Calculated properties

When the reaction [C2H6N]* + MoO2Cl2 → Cl* + [C2H6N]MoO2Cl at a full inhibitor layer of (dimethylamino)trimethylsilane (bound by SiMe3(NMe2) + F* → C2H6N* + SiC3H9F; 2.5 per nm²), less one molecule per cell, on a-HfO2 (F coverage: 6.7 nm⁻²) (1.19 nm² cell, gas at 10 Pa) is calculated with transition-state theory on HSE06-D3(BJ)//r²SCAN+rVV10 (remark: not checked against measurements; one patch of a glass that a learned potential made; other bonds change too; the slab has a lower form; with estimated vibrations), the log10 of the net rate per site in s⁻¹ at 250 °C, for this reaction in the absence of competing ones is -9.0, the log10 of the net rate per site in s⁻¹ at 400 °C, for this reaction in the absence of competing ones is -7.1 and the log10 of the net rate per site in s⁻¹ at 550 °C, for this reaction in the absence of competing ones is -5.9.